DFT results

Formula; Space group; Method; Result
FeAgSe2; Pna21; r2SCAN+rVV10; "maximum atomic magnetic moment μ_max 3.42 μ_B; volume magnetization μ0M 0.00 T; E(lowest non-FM order) − E(FM) -466 meV per magnetic atom"
BaNaBr3; Cmcm; PBE0; PBE0 band gap 6.10 eV